DFT results

LuSn₂Zn, (100) surface slab, ~8 Å thick, outermost Lu replaced by Y
functional: DFT (LDA)
work function: 4.03 eV

AlB2-type BaGa₂, neutral interstitial hydrogen atom (Hᵢ), supercell of 24 atoms, under barium-rich conditions
functional: PET-MAD-S 1.6 (machine-learned potential)
formation energy: -0.25 eV

orthorhombic LiNb₄O₆ in Pmmm, neutral lithium on the niobium site (Li_Nb) (site 3 of 3), supercell size: 33 atoms, reference: pure elements
functional: DFT-HSE06
remark: doubtful: it includes the strain energy of another functional's geometry
formation energy: 1.22 eV

tetragonal Cu₉PdRh₂ in P4/mmm, nickel incorporated on the copper sublattice (Ni_Cu) (site 3 of 4), 1 out of 36
functional: DFT-PBEsol
substitution energy: 0.15 eV

tetragonal AlAu₂GaY in P4/nmm, neutral gallium vacancy (V_Ga), supercell of 30 atoms
functional: r2SCAN+SOC
density of states within about 0.4 eV of the Fermi level: 0.427 states/eV per atom

Ca3Mg4 in P63/m, neutral Ca interstitial, 28-atom cell, Mg-rich
functional: DFT-PBEsol
formation energy: 1.19 eV

Ba2Sr6Ca in C2/m
functional: DFT-r2SCAN
shortest distance between two atoms: 4.150 Å

triclinic Co₂HfSc₂Zr₂ in P1
functional: DFT-r2SCAN
formation energy: -0.16 eV per atom